Simulation summary

OH-terminated α-cristobalite SiO2(101) with 4.9 single Si-OH groups per nm², band of the Si-O stretch of OH bonded to Hf and Si (mixed with the motion of the slab's own bonds; one mode per cell) at the reacting site before the step O-HfCl3* + N2H4 → O-HfCl2(NHNH2)* + HCl (earlier: HfCl4 binds at O-H and loses Cl as HCl), supercell cross-section 1.6 nm² / DFT-PBEsol (remark: not checked against measurements; less sure, as it couples to atoms that were held) / IR band intensity per simulation cell (electric field along the surface normal) 39 km/mol
H/Si(100)-(2×1) at 1 ML coverage (one H on each dimerized Si), band of the Si-H stretch of SiH bonded to three Si (2 modes per cell) at the reacting site after the step Si-H* + Hf(NEtMe)4 → Si-Hf(NEtMe)3* + HNEtMe, supercell cross-section 1.2 nm² / DFT-PBEsol (remark: not checked against measurements; the product may have lower forms; rough, from few k-points) / I_IR per cell (in-plane, x + y) 64 km/mol